According to HISS, the (11-20) facet of KScSe2 in R-3m (3.9 Å thin film) (remark: doubtful: it includes the strain energy of another functional's geometry) has a surface energy of 0.4 J/m².